Calculated properties

hydroxylated monoclinic HfO₂(1̄11) surface with 2.3 terminal and 2.3 bridging OH groups per nm², reaction O-H* + Ru(EtCp)2 → O-Ru(EtCp)* + EtCpH (Ru(EtCp)2 = bis(ethylcyclopentadienyl)ruthenium) at a full inhibitor layer of aniline (bound by aniline + OH* → C6H6N* + H2O; 4.6 per nm²), less one molecule per cell,, cell footprint 1.31 nm², gas pressure set to 10 Pa by transition-state theory on r2SCAN+rVV10 (remark: not checked against measurements; from a constrained structure, not a true saddle; with estimated vibrations) → Arrhenius activation energy Ea with the adsorbed state as initial state, T = 250 °C 6.29 eV, log10 A (s⁻¹), reaction from the adsorbed state, 250 °C 13.2, log10[k(250 °C)/s⁻¹] for the adsorbed precursor state reacting -47.5, log10 γ (γ = reaction probability per collision) at 250 °C -58.9
NH₂-terminated α-cristobalite SiO₂(101) (4.9 NH₂/nm²), reaction N-H* + MoOCl4 → N-MoOCl3* + HCl, cell footprint 1.63 nm², gas pressure set to 10 Pa by transition-state theory on HSE06-D3(BJ)//r2SCAN+rVV10 (remark: not checked against measurements; the adsorbed by-product has given its proton to another atom; the slab has a lower form; the surface is metastable, as it has a lower form) → kB T² d ln k_des/dT for the gaseous product at 250 °C 0.92 eV, lg(k_des/s⁻¹) for gaseous product desorption, T = 250 °C 7.6